Simulation summary

According to DFT (r2SCAN), hexagonal IrSb(213̄0) (space group P6₃/mmc) has an E_surf of 1.10 J/m^2.

According to DFT (r2SCAN), trigonal Ni₆As₅Te₃(0001) (space group P3̄m1) (nonmagnetic calculation) has an E_surf of 0.08 J/m^2.

According to DFT (r2SCAN), orthorhombic Pd₄Hg₅Sb(010) (space group Cmmm) has an E_surf of 0.53 J/m^2.

At the DFT (r2SCAN) level, monoclinic LuZrCo₂Si₂(101̄) (space group P2₁/m) shows an E_surf of 1.70 J/m^2.

According to DFT (r2SCAN), monoclinic Ga₅Al₃GeO₁₄(101̄) (space group C2/m) has an E_surf of 1.21 J/m^2.

According to r²SCAN+rVV10, the (103) surface of Y3InS (space group Pnma) has an E_surf of 1.21 J/m^2.

At the r²SCAN+rVV10 level, orthorhombic CdZn₃S₄(110) (space group Pmn2₁) shows an E_surf of 0.61 J/m^2.

According to DFT (r2SCAN), monoclinic Cd₂₃PtSe₂₄(021) (space group C2/m) has an E_surf of 0.41 J/m^2.